Calculated properties

Bi2InS4 (Pbam) / r²SCAN / intensity reflection coefficient at 450 nm 43 % / intensity reflection coefficient at 550 nm 36 % / intensity reflection coefficient at 633 nm 28 % / intensity reflection coefficient at 650 nm 27 %
Ba2PtAu3Sb4 (P-4m2) / r²SCAN+rVV10 / intensity reflection coefficient at 450 nm 47 % / intensity reflection coefficient at 550 nm 48 % / intensity reflection coefficient at 633 nm 48 % / intensity reflection coefficient at 650 nm 46 %
Mg3Ni2Si4 (C2/m) / r²SCAN / intensity reflection coefficient at 450 nm 54 % / intensity reflection coefficient at 550 nm 48 % / intensity reflection coefficient at 633 nm 49 % / intensity reflection coefficient at 650 nm 49 %
La3Rh2PtSn3 (P-62m) / r²SCAN / intensity reflection coefficient at 450 nm 52 % / intensity reflection coefficient at 550 nm 51 % / intensity reflection coefficient at 633 nm 52 % / intensity reflection coefficient at 650 nm 53 %
WMo2Ru5 (Fmm2) / r²SCAN / intensity reflection coefficient at 450 nm 65 % / intensity reflection coefficient at 550 nm 64 % / intensity reflection coefficient at 633 nm 63 % / intensity reflection coefficient at 650 nm 63 %
YIr2Si2 (P4/nmm) / r²SCAN / intensity reflection coefficient at 450 nm 44 % / intensity reflection coefficient at 550 nm 49 % / intensity reflection coefficient at 633 nm 53 % / intensity reflection coefficient at 650 nm 53 %
TiVIr2 (P4/mmm) / r²SCAN / intensity reflection coefficient at 450 nm 59 % / intensity reflection coefficient at 550 nm 59 % / intensity reflection coefficient at 633 nm 55 % / intensity reflection coefficient at 650 nm 54 %
Mg5In4 (I4/mmm) / r²SCAN / intensity reflection coefficient at 450 nm 88 % / intensity reflection coefficient at 550 nm 87 % / intensity reflection coefficient at 633 nm 87 % / intensity reflection coefficient at 650 nm 86 %
Ta2CTe2 (R-3m) / r²SCAN+rVV10 / intensity reflection coefficient at 450 nm 46 % / intensity reflection coefficient at 550 nm 33 % / intensity reflection coefficient at 633 nm 46 % / intensity reflection coefficient at 650 nm 48 %
Zr4Ta3 (I4/mmm) / r²SCAN / intensity reflection coefficient at 450 nm 44 % / intensity reflection coefficient at 550 nm 51 % / intensity reflection coefficient at 633 nm 60 % / intensity reflection coefficient at 650 nm 63 %
Sr2MgAg3Bi4 (P-4m2) / r²SCAN+rVV10 / intensity reflection coefficient at 450 nm 50 % / intensity reflection coefficient at 550 nm 45 % / intensity reflection coefficient at 633 nm 44 % / intensity reflection coefficient at 650 nm 43 %
AgTa2S4 (P3m1) / r²SCAN+rVV10 / intensity reflection coefficient at 450 nm 36 % / intensity reflection coefficient at 550 nm 28 % / intensity reflection coefficient at 633 nm 26 % / intensity reflection coefficient at 650 nm 27 %